Computed values

ordered SrTe0.2Se0.8 (110) surface in I4/m, SrTe termination above SrSe, from the bulk band edges by HSE06 hybrid DFT → VBM depth below vacuum 5.50 eV
CaAg2(CO3)2 (0001) surface in R-3, Ag termination above CO3, from the bulk band edges by HSE06 hybrid DFT → VBM depth below vacuum 6.71 eV
K(NH3)2NH2 (010) surface in C222_1, 2 H termination above 2 N, from the bulk band edges by r2SCAN+rVV10 → VBM depth below vacuum 3.44 eV
RuAsTe (001) surface in P2_1/c, Te termination above As, from the bulk band edges by HSE06 hybrid DFT → VBM depth below vacuum 5.39 eV
cotunnite-type SrH2 (001) surface, H termination above Sr, from the bulk band edges by HSE06 hybrid DFT → VBM depth below vacuum 4.94 eV
C16H26Cu2N4O12 (001) surface in P-1, H termination above H, H, C, O, HO (out of H2O) and C2H, from the bulk band edges by r2SCAN+rVV10 → VBM depth below vacuum 5.51 eV
MnCrO4 (112) surface in Cmcm, O termination above O, from the bulk band edges by r2SCAN+U → VBM depth below vacuum 6.55 eV
RbAuUSe3 (010) surface in Cmcm, half a plane of Rb termination above 2 Se, from the bulk band edges by r2SCAN+rVV10 → VBM depth below vacuum 2.44 eV
Cu2HgSiTe2Se2 (001) surface in C2, half a plane of Hg termination above Te, from the bulk band edges by r2SCAN+rVV10 → VBM depth below vacuum 4.60 eV
Mn3(PO4)2 (10-4) surface in P2_1/c, O termination above O, from the bulk band edges by HSE06 hybrid DFT → VBM depth below vacuum 7.51 eV
Ba2SrTeO6 (20-1) surface in C2/m, half a plane of Sr termination above BaO2, from the bulk band edges by HSE06 hybrid DFT → VBM depth below vacuum 4.01 eV
ordered Cd0.5Zn0.5Se (100) surface in Pnma, CdSe termination above Zn, from the bulk band edges by r2SCAN+rVV10 → VBM depth below vacuum 6.10 eV
LaRhO3 (100) surface in Pnma, 2 O termination above La, from the bulk band edges by r2SCAN meta-GGA → VBM depth below vacuum 4.48 eV
alpha'-Sr2SiO4 in Pnma, (100) surface, ending in half a plane of Sr2O2 over Sr, O, 2 O, Si, Si, 2 O, O, Sr and Sr2O2, from the bulk band edges by HSE06 hybrid DFT → VBM depth below vacuum 5.15 eV
KLi2(OH)3 (100) surface in P2_1/m, H termination above O, from the bulk band edges by HSE06 hybrid DFT → VBM depth below vacuum 5.71 eV
Sc2Se2S (131) surface in C2/m, S termination above Sc4Se4, from the bulk band edges by r2SCAN meta-GGA → VBM depth below vacuum 5.49 eV
AgCu2TaS4 (101) surface in P-42m, half a plane of AgCu termination above S, from the bulk band edges by HSE06 hybrid DFT → VBM depth below vacuum 6.05 eV
YGaF6 in Fm-3m, (100) surface, ending in F over YGaF4, from the bulk band edges by r2SCAN meta-GGA → VBM depth below vacuum 11.51 eV
Ag2GaBS4 (110) surface in I-4, S termination above AgB, from the bulk band edges by r2SCAN meta-GGA → VBM depth below vacuum 5.97 eV
delafossite CuFeO2 in R-3m, (01-12) surface, ending in O over CuFe, from the bulk band edges by r2SCAN+U → VBM depth below vacuum 5.09 eV
Gd2HfO5 (110) surface in Cmcm, 3 O termination above Hf, from the bulk band edges by HSE06 hybrid DFT → VBM depth below vacuum 6.63 eV
double perovskite Sr2AlTaO6 (311) surface in Fm-3m, half a plane of Ta termination above SrO3, from the bulk band edges by HSE06 hybrid DFT → VBM depth below vacuum 6.59 eV
Ba3Al2N4 (100) surface in Pnna, 2 Ba termination above 2 N and 2 N, from the bulk band edges by HSE06 hybrid DFT (remark: The ionisation energy lies outside the usual range, so it may be wrong) → VBM depth below vacuum 1.39 eV
Ba5P4 in Pnma, (010) surface, ending in P over 2 Ba, from the bulk band edges by r2SCAN+rVV10 → VBM depth below vacuum 4.22 eV